We ran r2SCAN+rVV10 on the reaction Si-N + H2O → Si-OH + H-N of one molecule with one Si-N bond in hydrogenated a-SiCN containing 39 atom % H (Si$_{36}$N$_{22}$C$_{28}$H$_{54}$ supercell) (breaking one 1.79 Å bond picked to give a low-energy product, where the target Si has 4 bonds to N and the outgoing N has 3 to Si, the breaking one meeting the others at 112° and 127°) (remark: barely checked against measurements; the glass is a bond-switching model; probably about 0.2 eV too low, to judge by coupled cluster on molecules) and found that its transition-state energy (relative to the free gas and the empty glass) is 2.18 eV and its activation barrier (from the molecule's lowest state beside the bond) is 1.08 eV.
When C2H6 adsorbed on fluorinated α-Al2O3(0001), with 15.3 bridging F per nm² (coverage 0.73 per nm², intact) is calculated with r2SCAN+rVV10 (remark: not checked against measurements), the adsorption energy (negative if bound) is -0.17 eV.
When the encounter complex in the gas-phase protolytic reaction of ScBr$_3$ with HCOOH yielding Sc(HCOO)Br$_2$ and HBr (2S+1 = 1) is calculated with PW6B95-D3(BJ)//ωB97X-D3(BJ) (remark: not checked against measurements), the enthalpy at 298 K relative to the separated reactants is -146.4 kJ/mol.
We ran LDA on zinc blende GaN with Er on 25% of the cation sites (stress-free, one quasi-random Ga36Er12N48 cell) (remark: not checked against measurements) and found that its energy relative to the wurtzite phase is 66.4 meV per formula unit.
We ran scalar-relativistic r2SCAN on an isolated In⁰–Pb⁰ atom pair (screened-to-unscreened ratio of the internuclear potential, for the lowest state found) (remark: not checked against measurements) and found that its screening function (0.4 Å apart) is 0.0605, its screening function (0.45 Å apart) is 0.0477, its screening function (0.5 Å apart) is 0.0385, its screening function (0.6 Å apart) is 0.0260, its screening function (0.7 Å apart) is 0.0176 and its screening function (0.8 Å apart) is 0.0121.
We ran transition-state theory on optB88-vdW//r2SCAN+rVV10 on the reaction HfCp2Me2 → Hf(C5H5)2Me* + Me* (HfCp2Me2 = bis(cyclopentadienyl)dimethylhafnium) at a full inhibitor layer of acetylacetone (enol) (bound by Hacac → C5H7O2* + ½ H2; 2.7 per nm²) on bare W(110) (1.48 nm² cell, gas at 10 Pa) (remark: not checked against measurements; a product has no bond to the surface, and might desorb; from a constrained structure, not a true saddle; other bonds change too; the inhibitors move aside, over an unknown barrier; with estimated vibrations) and found that its log10 of the net rate per site in s⁻¹, ignoring competing reactions (150 °C) is -22.1, its log10 of the net rate per site in s⁻¹, ignoring competing reactions (250 °C) is -18.7 and its log10 of the net rate per site in s⁻¹, ignoring competing reactions (350 °C) is -16.5.
When an In atom (bonded to 6 O; 2.94 Å from the defect) at interstitial H (charge +1; as a hydroxyl; nearest metals In at 2.9 Å, In at 2.9 Å, In at 2.9 Å, In at 3.1 Å and In at 3.1 Å) in amorphous In2O3 is calculated with LAK on r2SCAN geometries (remark: such values missed their lab check, which had only other elements; a learned potential made the glass), the quadrupole coupling C_Q of ¹¹⁵In is -246 MHz.
When Cl⁺ elimination from InCl(PH$_3$)⁺ in vacuum to yield In(PH$_3$) is calculated with ωB97M-V//ωB97X-D3(BJ) (remark: not checked against measurements), the dissociation energy at 0 K is 9.23 eV.
When Mg/Ta-substituted CaTiO$_3$ in the perovskite structure (1 Ti-site Mg and 2 Ti-site Ta per 8 f.u.) (lowest-energy configuration found, zero stress, space group P1) is calculated with DD-PBE0 on r2SCAN+rVV10 geometries (remark: not checked against measurements), the calculated band gap is 4.05 eV.
We ran binary-encounter-Bethe (BEB) theory on Hartree-Fock orbitals with an ωB97M-V threshold on gaseous SnI3 (name: tin triiodide) (remark: not checked against measurements) and found that its total electron-impact ionization cross section at 70 eV is 18.7 Å², its total electron-impact ionization cross section at 100 eV is 17.0 Å², its total electron-impact ionization cross section at 200 eV is 12.1 Å², its total electron-impact ionization cross section at 500 eV is 6.57 Å² and its total electron-impact ionization cross section at 1000 eV is 3.85 Å².
We ran rev-vdW-DF2 on the reaction Al(CH3CH(CH2)CH3)2(CH2CHCH2)* → Al(CH3CH(CH2)CH3)(CH2CHCH2)* + CH3CH(CH2)CH3* on Al/Rh-terminated RhAl(110) (remark: this method missed its lab check; no saddle was found on the path) and found that its energy of the proposed path's top relative to the gas-phase reactant is -2.45 eV.
When HF-covered AlN(10-10) (3.2 HF/nm², initially bare) (surface area of 0.93 nm² per cell) is calculated with r2SCAN+rVV10 (remark: from a provisional projection), the mean ICOHP of the intact back bonds to N before the modification (surface Al bonded to 1 F of the added atoms) is -6.41 eV and the mean ICOHP of the intact back bonds to N after the modification (surface Al bonded to 1 F of the added atoms) is -5.41 eV.
When B on Si's site next to interstitial O in 4H-SiC in P63mc (4H polytype, charge -1, on the Si site with 4 C at 1.89 to 1.90 Å, atom: O with 1 C at 1.42 Å and 1 B at 1.43 Å, part of the defect) is calculated with r2SCAN ΔSCF (remark: such values missed their lab check), the core-level O 1s binding-energy shift (relative to O on C's site at charge +2) is -3.05 eV, the initial-state part of the O 1s shift (relative to O on C's site at charge +2) is -3.68 eV and the final-state (screening) part of the O 1s shift (relative to O on C's site at charge +2) is 0.63 eV.
When a-InGaZnO_x (In:Ga:Zn = 5:1:3) is calculated with r2SCAN (remark: a learned potential made the glass; this method's gaps are too narrow, to judge by measurements; larger cells give narrower gaps), the calculated gap with tail states is 1.08 eV.
When Ti(C$_2$H$_4$)Br$_3$* → TiBr$_3$* + C$_2$H$_4$* on Al-terminated γ-TiAl(110) is calculated with rev-vdW-DF2 (remark: this method missed its lab check), the activation barrier from the adsorbed reactant is 0.54 eV.
When the etch step *TiI + *I → TiI2(g) (the Ti is an adatom, and takes I from the terrace) on Ti(0001) with 0.8 I per nm² on its terrace (1.19 nm² cell) is calculated with RPBE//r2SCAN+rVV10 (remark: not checked against measurements; its electronic state is in doubt; r2SCAN+rVV10's magnetism here may be an artefact; the saddle may be that of another motion), the activation barrier is 0.09 eV and the reverse barrier (from the adsorbed products) is 0.09 eV.
When a surface Mo atom (bonded to O and 10 Mo, and to C of the adsorbate; 1.0 Å below the adsorbate-free surface's top heavy atom; one of 2 alike) beside reacted Mo(CO)6 (split into C5MoO5 (on Mo and O) and CO (on Mo)) on Mo(110), with half a layer of O in threefold hollows (2×1) (coverage 0.89 per nm²) is calculated with r2SCAN ΔSCF on r2SCAN+rVV10 geometries (remark: its lab check passed, but had no case like this; other products may be lower), the core-level Mo 3d5/2 binding energy (from the Fermi level, calibrated to one measured line) is 228.06 eV, the core-level Mo 3d5/2 binding-energy shift (relative to the substrate's own line) is 0.16 eV, the initial-state part of the Mo 3d5/2 shift (relative to the substrate's own line) is 0.19 eV and the final-state (screening) part of the Mo 3d5/2 shift (relative to the substrate's own line) is -0.03 eV.
We ran HSE06 on a substitutional silicon impurity at the antimony site (Si$_\text{Sb}$) in cubic aluminum antimonide (remark: not checked against measurements) and found that its highest stable charge is 0.00 e and its lowest stable charge is -1 e.
When a vacancy on the oxygen sublattice (V$_\text{O}$) in A-type lanthanum oxide (O sublattice position coordinated by 6 La atoms, mean separation 2.73 Å, total spin magnetization 0 μB (charge state +2), 1 μB (charge state +1), metastable state of the +2 defect) is calculated with HISS (remark: the host also self-traps holes; such values missed their lab check), the vertical emission energy if radiative (hole capture at charge +1) is 2.68 eV and the vertical photoionization energy (hole release from charge +2) is 4.65 eV.
We ran r2SCAN+rVV10 on the etch step (*N)2(*NH)Si(OH) + H2O(g) → (*N)2Si(OH)2···*NH2 (H2O adding across the Si-N back bond (to *NH), with a neighbouring group of the surface as the proton's relay) on β-phase Si$_3$N$_4$ (0001) surface functionalized with OH at 6.0 groups/nm² and NH at 6.0 groups/nm² (simulation cell of 1.50 nm²) (remark: the surface is metastable, as it has a lower form; charges from the smooth valence density) and found that its total Bader charge of the atoms that came from the gas (at the transition state) is -0.11 e and its total Bader charge of the atoms that came from the gas (with the products adsorbed) is -0.15 e.
When the band of the scissor of SiH2 bonded to two Si (one mode per cell) at the reacting site before the step Si2H5* → SiH* + SiH4(g) (at two bonded surface atoms (Si-Si2H5 and Si-H)) on otherwise hydrogen-covered silicon (110) face (in-plane cell area of 1.3 nm²) is calculated with rev-vdW-DF2 (remark: not checked against measurements), the infrared intensity (per cell, field normal to the surface) is 5.7 km/mol.
When the gas-phase reaction cyclo[C(CH2)CHCHCHCH] → cyclo[C(CH2)CHCCHCH] + H is calculated with optB88-vdW//PBE0-D3(BJ) (remark: not checked against measurements), the reaction enthalpy at 298 K is 477.1 kJ/mol.
When the reaction Si3H8(g) + H* → SiH3* + Si2H6(g) (exchange with a surface group; the molecule's Si atom gives one of its own H atoms to the leaving group, and takes the surface's) at a surface Ge atom on hydrogen-terminated Ge(001)-2×1 surface (A = 2.56 nm² per surface cell) is calculated with HSE06-D3(BJ)//r2SCAN+rVV10 (remark: not checked against measurements; a higher saddle may lie on the way), the activation barrier (from the adsorbed state) is 1.92 eV, the transition-state energy (relative to the separated reactants) is 1.23 eV, the reverse barrier (from the adsorbed products) is 2.10 eV and the overall barrier (largest rise from any state to a later one, desorption included) is 1.92 eV.
We ran PBEsol on P42/nmc tetragonal Hf$_{0.5}$Zr$_{0.5}$O$_2$, Y on 12.5% of cation sites, compensating O vacancies on 3.12% of O sites (in-plane lattice fixed to the polar phase's (111) plane at 0% biaxial strain, most stable orientation of this phase, one Hf$_{14}$Zr$_{14}$Y$_4$O$_{62}$ special quasirandom structure) (remark: the same calculation in r2SCAN+rVV10 missed its lab check; the tetragonal cell is distorted, and is tetragonal only on average) and found that its mean static permittivity (at fixed strain) is 28.3, its static permittivity normal to the film (at fixed strain, with its fourfold axis at about 55° to the film's normal) is 27.6, its lowest principal static permittivity (at fixed strain) is 27.1, its middle principal static permittivity (at fixed strain) is 28.2 and its highest principal static permittivity (at fixed strain) is 29.7.
We ran transition-state theory on r2SCAN+rVV10 on the reaction Hf(NMe2)4 → Hf(NMe2)3* + NMe2* (Hf(NMe2)4 = tetrakis(dimethylamido)hafnium) at a full inhibitor layer of trimethoxy(propyl)silane (bound by Si(nPr)(OMe)3 → SiC6H15O3* + ½ H2; 1.8 per nm²) on clean (111) facet of Pt (10 Pa gas pressure, 1.67 nm² cell) (remark: not checked against measurements; an unconfirmed saddle; the product can fall back, so it assumes a further step that takes 1 s; with estimated vibrations) and found that its log10 of the net rate per site in s⁻¹, ignoring competing reactions (150 °C) is -12.1, its log10 of the net rate per site in s⁻¹, ignoring competing reactions (250 °C) is -13.3 and its log10 of the net rate per site in s⁻¹, ignoring competing reactions (350 °C) is -14.1.
We ran HISS on interstitial O in a non-crystalline In-Ga-Zn mixed oxide (In:Ga:Zn = 3:1:2 by moles of metal) (peroxide site, bond lengths at q = 0: O(1)–Ga 1.89 Å, O(1)–In 2.25 Å, O(2)–In 2.29 and 2.31 Å) (remark: a learned potential made the glass; not checked against measurements, and a related check on crystals missed; one site in one model) and found that its transition level below conduction band (0/-2) is 1.20 eV and its transition level above valence band (0/-2) is 1.84 eV.
We ran PW6B95-D3(BJ)//ωB97X-D3(BJ) on the gas-phase reaction HfCl4 + SiH(NH2)3 → HfHCl3 + SiCl(NH2)3 (second reactant: a molecular model of a hydride on nitride; surface modeled: silicon nitride) (remark: not checked against measurements; the saddle lies below the separated products; another of the model's groups binds in the highest saddle, which may lie too low; a lower saddle may exist) and found that its activation enthalpy at 298 K (from separated reactants, singlet path) is -7.1 kJ/mol.
When an inhibitor layer of (dimethylamino)trimethylsilane (bound by SiMe3(NMe2) → SiC3H9* + C2H6N*, opening a bond of the surface) on amorphous SiO2 with 4.1 F per nm² (1.45 nm² cell) is calculated with r2SCAN+rVV10 (remark: this method missed its lab check on layers' densities and losses; one more molecule would fit; one patch of a glass that a learned potential made; sensitive to the site; the slab has a lower form; this layer may not form), the saturation coverage (until sites run out or further molecules gain over 1.5 eV less than the first) is 0.7 molecules per nm².
When the conversion of [TaO(OH)$_3$(H$_2$O)$_2$] to [Ta(O$_2$)(OH)$_3$(H$_2$O)$_2$] in water with uptake of H$_2$O$_2$ and release of H$_2$O (ligand, in any protonation state: peroxide) is calculated with DLPNO-CCSD(T)/CBS//B3LYP-D4 plus ωB97M-V/SMD solvation with no outer waters (remark: not checked against measurements, and ωB97M-V/SMD's mean absolute error on binding constants is 8.1 log units), the log10 of the equilibrium constant at 25 °C is 5.7.
When Ni on Cu's site at the extrinsic stacking fault on (111) in Cu (copper) in #225 is calculated with r2SCAN (remark: not checked against measurements), the segregation energy (on the site nearest the fault plane, negative if bound) is 0.015 eV and the segregation energy (on the lowest site near the fault, negative if bound) is 0.007 eV.
We ran r2SCAN on an In atom (neighbours O at 2.03, 2.07 and 2.08 Å; nearest metal Ga at 2.93 Å; 1.49 Å from the defect) with the most spin in its sphere at an O vacancy (charge +1; the missing O was bonded to 1 In and 2 Ga; nearest metals In at 1.5 Å, Ga at 1.8 Å, Ga at 3.5 Å, Ga at 3.5 Å and In at 3.5 Å) in amorphous In-Ga-O with In:Ga = 1:1 (remark: not checked against measurements; a learned potential made the glass; this method's Ga and In couplings were 30 to 70% too small in two measured radicals; the isotropic part lacks core polarization; this form is never the stable one in HSE06) and found that its isotropic ¹¹⁵In hyperfine coupling is 2316 MHz, its principal ¹¹⁵In hyperfine value (smallest in size) is 2216 MHz, its principal ¹¹⁵In hyperfine value (middle in size) is 2223 MHz and its principal ¹¹⁵In hyperfine value (largest in size) is 2509 MHz.
We ran ωB97M-V//ωB97X-D3(BJ) on gaseous LaFCl2 (name: dichlorofluorolanthanum) (remark: not checked against measurements) and found that its adiabatic ionization energy is 9.98 eV, its vertical electron affinity is 1.03 eV, its adiabatic electron affinity is 1.10 eV and its anion vertical detachment energy is 1.28 eV.